Computed values

[DFT-PBEsol] Y3Sc3AuSi2 (space group P-62m): V/N = 22.4 A^3/atom
[RS-DDH] Cl6 Fr2 K1 Y1 (space group Fm-3m): theoretical direct band gap = 8.049 eV
[revTPSS] zinc metastannate (ZnSnO3) (space group Amm2): ΔHf = -1.33 eV per atom
[mTASK] Ge1 Hf2 O8 Si1 (space group Cmm2) (remark: doubtful): CBM effective mass = 0.90 m0
[hybrid DFT (HSE06)] tetragonal barium tungstate, sheared by +1.2% between the [110] and [001] axes: theoretical band gap = 6.42 eV
[DFT-PBEsol] Cl1 F6 K1 (space group R-3), +2.25% [11-20] uniaxial strain: V/N = 14.9 A^3/atom
[hybrid DFT (HSE06)] Cd1 Mn1 Se2 (space group R-3m), constrained to the MnHgSe2 lattice: theoretical band gap = 0.00 eV
[TASK] N1 S1 Zr2 (space group P63/mmc): average DOS within approximately ±0.2 eV of the Fermi level = 0.362 states/eV per atom
[hybrid DFT (HSE06)] F6 Mn1 Pt1 (space group R-3), +3% [11-20] uniaxial strain: total magnetic moment per atom = 0.00 μB/atom
[DFT (r2SCAN)] Cs1 Ir1 Se2 (space group P-3m1): total (electronic + ionic) dielectric constant = 11.5
[DFT (r2SCAN)] Cu2CdGeS3Se (space group Cm): ΔHf = -0.51 eV per atom
[r2SCAN+D3(BJ)] Be1 Cd1 Se2 (space group Pna21) (remark: doubtful: it includes the strain energy of another functional's geometry): ΔHf = -0.81 eV per atom
[DFT (r2SCAN)] Al1 La1 (space group Pm-3m), constrained to the YAl lattice: mean NN distance = 3.119 Å, average nearest-neighbor distance at the 8-coordinate La site = 3.119 Å
[PET-OMat-S (machine-learned potential)] Ir10CoNi (space group I4/mmm): transverse acoustic velocity vT in polycrystalline form = 3.034 km/s, Debye temperature from elastic constants = 416.2 K
[LDA (VWN)] 1T-zirconium ditelluride (space group P-3m1), +1% [11-20] uniaxial strain: average DOS within approximately ±0.2 eV of the Fermi level = 0.318 states/eV per atom, Fermi-surface average of vF = 4.282 10⁵ m/s
[TM] Bi1 Na1 O6 Sc2 (space group R3): V/N = 12.9 A^3/atom